At the rev-vdW-DF2//r2SCAN+rVV10 level, the reaction MoCl4* + H2 → MoHCl3* + HCl on Si(100)-(2×1), with one H on each dimer atom, carrying the product of Si-H* + MoCl5 → Si-MoCl4* + HCl (1.18 nm² cell) (remark: not checked against measurements) shows a surface reaction barrier starting from the adsorbed state of 0.89 eV, an energy of the transition state with respect to the separated reactants of 0.85 eV, an E(adsorbed products) − E(separated reactants) of 0.79 eV, an E(separated products) − E(separated reactants) of 0.99 eV and an energy required to desorb the gaseous product of 0.20 eV. At the optB88-vdW//r2SCAN+rVV10 level, the reaction O-H* + SiMe2(C2H4CF3)(NMe2) → O-SiMe2(C2H4CF3)* + HNMe2 (SiMe2(C2H4CF3)(NMe2) = (dimethylamino)dimethyl(3,3,3-trifluoropropyl)silane) on methylated amorphous SiO₂ as a model for SiOCH, with 2.8 Si–CH₃ nm⁻² and 1.4 OH nm⁻² (1.45 nm² cell) (remark: r2SCAN+rVV10 missed its lab check on barriers; one patch of a glass that a learned potential made; the slab may have a lower form) shows a surface reaction barrier starting from the adsorbed state of 0.44 eV and an energy of the transition state with respect to the separated reactants of -0.72 eV.